Calculated properties

MS0 run on InAsS₄ [I-4], P at the As position, 1 in 5 (remark: doubtful: it includes the strain energy of another functional's geometry) finished: substitution energy E_sub = -1.05 eV
r²SCAN+SOC run on Mg₂LaPt [Cmcm], In at the Mg position, 1 in 12 (remark: doubtful: it includes the strain energy of another functional's geometry) finished: substitution energy E_sub = -0.56 eV
PBEsol run on Ti₂GaN MAX phase, Mo at the Ti position, 1 in 16 finished: substitution energy E_sub = 1.82 eV
N12 run on LaIrO₄ [P2₁/c], Co at the Ir position, 1 in 4 (remark: doubtful: it includes the strain energy of another functional's geometry) finished: substitution energy E_sub = 0.68 eV